HSE06 on r2SCAN+rVV10 geometries predicts that hexagonal 2H-MoSe₂ (P63/mmc) with Se sites 2.08% occupied by I (6.7×10²⁰ dopants/cm³) (bulk layered host at its undoped r2SCAN+rVV10 lattice constants, regularly spaced neutral dopants, without spin-orbit effects) (remark: not checked against measurements; its carriers are neither clearly free nor bound) has an EC at 0.25 of K→H minus E_CBM (undoped host) of 0.170 eV, a K valley depth below the valence band maximum (undoped host) of 0.272 eV and a change on doping in the depth of the valence valley at K below the valence band edge of -0.016 eV.
RPBE//r2SCAN+rVV10 gives the etch step PF3(g) → F (on 1 Ga) + PF2 (on 1 P) (PF3 breaking its P-F bond) on GaP (110) surface, no adsorbates (1.25 nm² supercell) (remark: not checked against measurements) a reactant adsorption energy before reaction (negative means binding) of 0.14 eV and a reaction energy with the separated reactants as the zero of energy of 0.32 eV.
r2SCAN+rVV10 gives polar orthorhombic (Pca21) HfO₂ with Gd on 6.25% of the cation sites and compensating vacancies on 1.56% of the O sites (biaxially strained (+3%) (111) film, single Hf₃₀Gd₂O₆₃ SQS, coherent polarization reversal through the tetragonal structure) (remark: the tetragonal structure is no minimum here, so the path may pass by others; 4f levels left out) a volume per cation at the transition state of 34.41 Å3 and a calculated bandgap energy (at the transition state) of 3.93 eV.
G0W0@ωB97X-D3(BJ)//ωB97X-D3(BJ) gives gaseous SiCl3(iPr-amd) (name: trichloro(N,N'-diisopropylacetamidinato)silane) an ionization energy of occupied level 19, counted from the highest, degenerate levels grouped of 16.4 eV, an ionization energy of occupied level 20, counted from the highest, degenerate levels grouped of 16.6 eV, an ionization energy of occupied level 21, counted from the highest, degenerate levels grouped of 17.7 eV, an ionization energy of occupied level 22, counted from the highest, degenerate levels grouped of 18.8 eV and an ionization energy of occupied level 23, counted from the highest, degenerate levels grouped of 19.5 eV.
HISS predicts that interstitial H near the Si₃N₄/Si(111) interface (site in a-Si₃N₄ at 0.8 Å from interface no. 2, bound to 1 N in the +1 state and to 1 Si in the -1 state) (remark: one site in one model; the H stays a proton, with its electrons on the stack's own atoms; the same calculation in HSE06 missed its lab check) has a defect effective U parameter centered on charge state 0 of 0.57 eV.
DFT-r2SCAN predicts that B on a Si site at the Si-terminated NiSi₂(111)/N-terminated TiN(111) coincidence interface (solute on an Si site, 0.6 Å from the interface, 0.88 nm²/solute, 7:12 matched surface cells, rotated 10.9°, TiN strained by -2.8%/-2.8%) (remark: not checked against measurements; an idealized interface, with no sites tried inside the TiN; the solute relaxes over 1 Å off that site) has a ΔE_seg from a substitutional site in bulk NiSi₂ (negative = attractive) of -0.70 eV.
r2SCAN+rVV10 predicts that the band of the bend of OH bonded to two Al and Zn (the 3rd highest in wavenumber of 3 such; 2 modes per cell) at the reacting site after the step O-SiMe3* + ZnEt2 → O-ZnEt* + SiMe3Et (earlier: SiMe3(NMe2) binds at O-H and loses NMe2 as HNMe2) on hydroxylated (0001) surface of α-Al₂O₃ at a bridging OH coverage of 15.3 nm⁻² (1.4 nm² surface cell) (remark: such values missed their lab check in r2SCAN+rVV10; the product may have lower forms) has a harmonic frequency ω of the band's lowest-frequency mode of 874 cm⁻¹, a harmonic wavenumber of the highest mode in the band of 884 cm⁻¹, a band position in the harmonic approximation with the electric vector perpendicular to the surface of 874 cm⁻¹ and a harmonic frequency for in-plane polarization of 884 cm⁻¹.
r2SCAN+rVV10 predicts that an isolated Ge adatom on θ-TaN (0001) whose next N sites are all taken by NH (remark: not checked against measurements; the program warned about an electronic state; the slab's magnetism may be an artefact; an idealized termination) has an adatom adsorption energy, E_ads = E(slab+atom) − E(slab) − E(atom) of -3.468 eV.
HSE06 at r2SCAN's lattice gives a P atom occupying a Si lattice site paired with a Ti atom occupying a Hf lattice site in HfSiO₄ (hafnium(IV) silicate) (I4₁/amd, No. 141) (charge 0, C2v symmetry, local vibrational mode: the highest of 2) (remark: its lab check passed, but had no case like this; may lie within the host's longitudinal optical band) a vibrational frequency in the harmonic approximation of 1147 cm⁻¹.
DFT-r2SCAN predicts that a metal with a share of the trapped electrons at an O vacancy holding one H (charge -1; with two electrons trapped on metals) in a-InGaZnO₄ cooled at a rate of 3 × 10¹² K/s (remark: such values missed their lab check; a learned potential made the glass; some sites may ionize in a larger cell; some sites include a lasting rearrangement of the glass; most sites are probably less stable than at charge +1) has a gallium-71 quadrupolar coupling magnitude C_Q averaged across 24 sites where the atom is gallium of 23.2 MHz, a smallest absolute ⁷¹Ga NQCC (C_Q) across 24 sites where that atom is Ga of 8.8 MHz, a max abs(C_Q) of ⁷¹Ga for 24 sites with Ga as that atom of 50.7 MHz and a ⁷¹Ga NMR C_Q magnitude spread (1σ, 24 sites where that atom is Ga) of 9.8 MHz.
r2SCAN + T-matrix gives Ge on B's site in BN (F-43m) (charge +1) (remark: not checked against measurements; the defect's scattering is probably a little low; a charged defect's resonance can depend on the cell's size) a lowest resonance frequency of phonon scattering from scattering phase shifts, sharp and broad resonances alike of 7.9 THz.
r2SCAN+rVV10 predicts that a neutral Sb atom on Si's site in biaxially strained (+3.0%) clean Si(001)-(2×1) (2.51 nm² supercell) (remark: a bare dimer is flat rather than buckled in some state; a structure isn't fully relaxed; on this stretched face a flat dimer may be lower; the reference has a trapped carrier, so it depends on that one's depth) has an average Sb–host bond length in the topmost atomic layer of 2.64 angstrom and a mean bond length of Sb to its host neighbors in the third layer below a dimer row of 2.79 angstrom.
DD-RSH-CAM predicts that a Ca atom occupying a Ga lattice site in ordered Ga₀.₇₅Al₀.₂₅P (P4̄3m, No. 215) (ordered alloy) (remark: this method missed its lab check on levels) has a 0–0 transition energy for electron capture starting from charge state 0 of 1.99 eV, a dFC (electron capture, initial charge state 0) of 0.22 eV, a mean phonon energy ħω for electron capture at q = 0 of 29 meV, a lower limit of the Huang-Rhys parameter for electron capture at q = 0 of 7.8, a classical barrier height Eb for radiationless electron capture at defect charge 0 of 3.54 eV and an Eem (radiative e⁻ capture, initial charge 0) of 1.77 eV.
DFT-r2SCAN gives an O atom (neighbours Ga at 1.81 Å (which has 4 O), Ga at 1.88 Å (5 O), In at 2.10 Å (6 O); 3.45 Å from the defect) at an O vacancy holding one H (charge +1; as H on metal; the missing O was bonded to 3 In and 1 Ga; nearest metals In at 2.1 Å, In at 2.3 Å, In at 2.3 Å, Ga at 2.4 Å and Ga at 3.7 Å) in In-Ga-Zn oxide (amorphous, 3:2:1 metal atomic ratio) (remark: not checked against measurements; a learned potential made the glass; without the cell's charged background, about 0.2 eV higher per unit of positive charge; with the core hole its sign may differ) an initial-state chemical shift of the O 1s binding energy from its mean in the defect-free film of -1.05 eV and an O 1s binding energy shift in the initial-state approximation, relative to the same atom without the defect of -0.46 eV.
PBE0-D3(BJ)/SMD//B3LYP-D4 predicts that the aqueous cleavage of the Hf-N bond of Hf(OH)3-NH2 (a cluster model of the oxidised surface of a nitride of Hf) by HF with H3O⁺ (3 further explicit waters, etchant at 1 mol/L, its parts already together, a path on which the metal first binds the new group) (remark: this method missed its lab check; includes the metal's uptake of water; the metal may hold too few waters) has a G_rel of the reactant complex (RC) at 25 °C, with the infinitely separated reactants set to zero of -154.9 kJ/mol, a first transition-state free energy referenced to the reactants at infinite separation (hafnium–fluorine bond formation, 25 °C) of -111.0 kJ/mol, a Gibbs free energy of the intermediate (bond intact, new non-water ligand on the metal) relative to the separated reactants at 25 °C of -181.4 kJ/mol, a ΔG of TS2 vs. separated reactants (Hf–N cleavage, 25 °C) of -136.1 kJ/mol and a relative Gibbs energy of the post-reaction complex (25 °C, separated reactants as zero) of -193.8 kJ/mol.
G0W0@ωB97X-D3(BJ)//ωB97X-D3(BJ) predicts that gaseous Mo(CF3)Cl5 (name: pentachloro(trifluoromethyl)molybdenum) (remark: not checked against measurements) has an ionization energy of occupied level 1, counted from the highest, degenerate levels grouped of 10.5 eV, an ionization energy of occupied level 2, counted from the highest, degenerate levels grouped of 11.1 eV, an ionization energy of occupied level 3, counted from the highest, degenerate levels grouped of 11.3 eV, an ionization energy of occupied level 4, counted from the highest, degenerate levels grouped of 11.5 eV, an ionization energy of occupied level 5, counted from the highest, degenerate levels grouped of 11.8 eV and an ionization energy of occupied level 6, counted from the highest, degenerate levels grouped of 12.0 eV.
r2SCAN+rVV10 gives one He atom in a-TiSi₂O₆ (at one cell's bottleneck, in a ring of 2 Ti, 4 Si and 6 O atoms, centred 2 Å from the nearest atom of the undisturbed glass, closest contact He to O 2.32 Å, at the transition state) (remark: a learned potential made the glass) a QTAIM charge of He of -0.02 e, a greatest distance moved by any atom of the glass of 0.35 angstrom and a strain energy stored in the glass of 0.09 eV.
r2SCAN ΔSCF on r2SCAN+rVV10 geometries gives an O atom (in C5H5MgO3; bonded to 2 O) of the adsorbed product of the step O-Mg(C5H5)* + O3 → O-Mg(C5H5O3)* (earlier: MgCp2 binds at O-H and loses Cp as CpH) on (101) surface of α-cristobalite SiO₂ with a single-silanol density of 4.9 nm⁻² (coverage 0.61 × 10¹⁴ cm⁻²) (remark: its lab check passed, but had no case like this; the product may have lower forms) an initial-state part of BE(O 1s) − BE(substrate O 1s) of 2.21 eV.
G0W0@ωB97X-D3(BJ)//ωB97X-D3(BJ) gives gaseous La(NH2)(OiPr)2 (name: amidodiisopropoxolanthanum) (remark: not checked against measurements) an ionization energy of occupied level 7, counted from the highest, degenerate levels grouped of 12.7 eV, an ionization energy of occupied level 8, counted from the highest, degenerate levels grouped of 13.5 eV, an ionization energy of occupied level 9, counted from the highest, degenerate levels grouped of 14.3 eV, an ionization energy of occupied level 10, counted from the highest, degenerate levels grouped of 14.7 eV, an ionization energy of occupied level 11, counted from the highest, degenerate levels grouped of 14.9 eV and an ionization energy of occupied level 12, counted from the highest, degenerate levels grouped of 15.6 eV.
DFT-r2SCAN gives an O atom (bonded to 3 In and 1 Zn; 2.97 Å from the defect) at an O vacancy (charge 0; the missing O was bonded to 2 In and 2 Zn; nearest metals Zn at 1.5 Å, In at 1.9 Å, In at 2.0 Å, Zn at 2.9 Å and Zn at 3.5 Å) in In-Ga-Zn oxide (amorphous, 5:1:3 metal atomic ratio) (remark: such values missed their lab check; a learned potential made the glass; the structure isn't a minimum in HSE06) a ¹⁷O quadrupole coupling C_Q (eQV_zz/h) of 2.73 MHz and an asymmetry ηQ of the quadrupole coupling tensor of 0.52.
optB86b-vdW on r2SCAN geometries gives Ni migration by the vacancy mechanism in CoSi2 (Fm-3m) (starting from Ni on Si's site and a vacancy of Si, whose lowest pair has Ni moved to Co's site) (remark: the same calculation in r2SCAN missed its lab check; an upper bound; a lower path may be missing) an activation energy for diffusion with a frozen-in vacancy concentration of 1.46 eV.
r2SCAN molecular dynamics predicts that a recoiling C atom in SiC (P63mc) (4H polytype, on one of the polytype's inequivalent sites, bonded to 4 Si, 192-atom cell at 0 K, kicked along [0.45 0.55 -1 0.12], 26° from pointing at a bonded neighbour, on a line that passes 0.8 Å from the C atom 3.0 Å ahead) has a max. KE of any other atom (E_PKA = 11.9 eV) of 3.3 eV, a max. KE of any other atom (E_PKA = 17.2 eV) of 4.8 eV, a max. KE of any other atom (E_PKA = 20.6 eV) of 5.8 eV, a max. KE of any other atom (E_PKA = 24.8 eV) of 6.8 eV, a max. KE of any other atom (E_PKA = 29.7 eV) of 7.9 eV and a max. KE of any other atom (E_PKA = 35.7 eV) of 9.2 eV.
r2SCAN ΔSCF gives an O atom (of a hydroxyl; neighbours Zn at 1.96 Å (which has 4 O), Zn at 2.01 Å (4 O), Zn at 2.09 Å (4 O); H at 0.974 Å; 0.97 Å from the defect) at an O vacancy holding two H (charge +2; as one H on metal and a hydroxyl; the missing O was bonded to 2 Ga and 1 Zn; nearest metals Ga at 1.8 Å, Zn at 2.2 Å, Ga at 2.9 Å, Zn at 3.1 Å and Ga at 3.2 Å) in amorphous oxide of Ga and Zn in the atomic ratio 1:1 (remark: a learned potential made the glass; without the cell's charged background, about 0.2 eV higher per unit of positive charge) an O 1s binding energy relative to the average for oxygen in the defect-free film of 1.29 eV.
DD-PBE0 on HSE06 geometries gives a Sr atom occupying a Hf lattice site paired with a Ta atom occupying a Hf lattice site in polar orthorhombic hafnium(IV) oxide (Pca2₁, No. 29) (charge 0, spin 1/2, about C1 symmetry, nucleus: Sr with 8 O at 2.31 to 3.05 Å, part of the defect, 2.32 Å from the atom with the most spin) (remark: this charge is never the stable one; the electron may be partly the host's own; the sign means little, as η is near 1) a nuclear quadrupole coupling constant of ⁸⁷Sr of -40.6 MHz.